crystal  symmetry  system  expt.  method  remark  result
Si2CGe  R3m  (11-20) surface, 6.7 Å film  -  PBEsol  -  E_vac − EF 4.54 eV
inverse spinel cadmium indate  Imma  -  -  PBEsol  -  length of lattice vector a 6.377 Å; unit-cell edge length b 6.576 Å; lattice constant c 9.236 Å
tin dioxide (0001) surface  P3_221  8.3 Å slab  -  PBE+D3  -  E_surf 0.76 J m⁻²
1T-hafnium disulfide  P-3m1  -  a = 3.622, c = 5.88 Å (C6), density = 6.03 g/cm³  r²SCAN+D3(BJ)  -  length of lattice vector a 3.629 Å; lattice constant c 5.878 Å; density ρ 6.008 g/cm³; mean NN distance 2.540 Å; average distance between Hf and its 6 nearest neighbours 2.540 Å
MnP-type WP  Pnma  (001) surface, 12.5 Å film  -  PBEsol  -  mean density of states in a window of roughly ±0.2 eV centred on EF 0.506 states/eV per atom
rock-salt NaCl  Fm-3m  neutral Na vacancy, 32-atom cell, Na-rich  -  PBE  -  defect formation energy 5.01 eV
WMoSe4  P-6m2  Sb substituting for W, 1 in 4  -  PBE+D3(BJ)  doubtful: the cell isn't fully relaxed  total spin moment per cell 0.982 μB; largest atomic spin magnetic moment 0.194 μB
TaTiSi4  F222  Nb substituting for Ta (Nb_{Ta}), doped with 16.7% niobium  -  PBE  -  mean density of states in a window of roughly ±0.4 eV centred on EF 0.283 states/eV per atom